Calculated properties

Crystal  Space group  Case  Method  Remark  Result  experiment
CsYTe₂  R3m  -  M05  -  theoretical minimum direct band gap 3.389 eV  -
Ca₄AlGa₃O₁₀  Fmm2  -  PBEsol  -  static εr 12.6  -
VPd₂Ag  P4/mmm  -  vdW-DF-C09  -  average volume per atom 14.7 Å³ per atom  -
Cu₅Ge  Cmmm  -  vdW-DF2  -  average volume per atom 14.1 Å³ per atom  -
GaAlSb₂  Pmm2  -  r²SCAN  -  theoretical density 4.845 g/cm^3; average distance from each atom to its closest neighbor 2.661 Å; a 4.357 Å; unit-cell parameter b 13.07 Å; lattice constant c 6.143 Å; mean Sb-site bond distance (CN = 4) 2.665 Å  -
C15 ZrCo₂  -  -1.6% [001] uniaxial strain  PBEsol  -  (ρλ)_c 8.339 10⁻¹⁶ Ω m²; strain energy Es 2.322 meV per atom; applied uniaxial stress (σ > 0 for tension) -3.537 GPa  -
ZrGe  Cmcm  -  PBEsol  -  electrical resistivity at 300 K 20.5 μΩ·cm  ZrGe (Pnma): resistivity = 61.8 μΩ cm (298 K)
VNb3C2N2  P4/mmm  -  PBEsol  -  bulk modulus B 327 GPa  -
Sr₂GaO₄  I4/mmm  -  PBEsol  doubtful  e-ph resistivity at 300 K (I ∥ ab) 186.0 μΩ·cm; c-axis resistivity due to electron-phonon scattering at 300 K 245.4 μΩ·cm; electron-phonon interaction constant lambda 0.724; electron MFP at 300 K 1.815 nm  -
CsLi₂F₃  Immm  -  evGW0@r²SCAN  -  theoretical minimum direct band gap 11.67 eV  -
Al3PAs2  I-4m2  -2% biaxial strain in the (001) plane  HSE06  -  theoretical band gap 1.97 eV  -
In₃RhGa₂  Immm  -  r²SCAN  -  formation enthalpy -0.16 eV per atom  -